formula, system, theory, remark, mean energy of the second-lowest minority-spin Ti d level in the conduction band (above the valence band edge) [eV], bottom of the second-lowest minority-spin Ti d level in the conduction band (above the valence band edge) [eV], top of the second-lowest minority-spin Ti d level in the conduction band (above the valence band edge) [eV], filling of the second-lowest minority-spin Ti d level in the conduction band [%], share on Ti of the second-lowest minority-spin Ti d level in the conduction band [%]
β-phase Ga2O3 (C2/m) at a doping level of 1.6×10²¹ cm⁻³ (Ti substituting for 4.17% of the Ga atoms), "ordered neutral dopants, site CN = 6 (O neighbors), undoped-host lattice (r2SCAN), site sym. m, w/o SOC", DFT (r2SCAN), "not checked against measurements; dopant states pin the Fermi level, so the carrier count is an estimate", 5.73, 5.56, 5.93, 0.0, 68
monoclinic β-Ga2O3 (C2/m) with 2.5% of the Ga atoms replaced by Ti (9.5×10²⁰ cm⁻³), "ordered array of neutral impurities, 6 nearest-neighbor O, pure host's r2SCAN lattice, spin-orbit coupling neglected", LAK on r²SCAN geometries, "not checked against measurements; dopant states pin the Fermi level, so the carrier count is an estimate", 6.02, 5.91, 6.11, 0.0, 61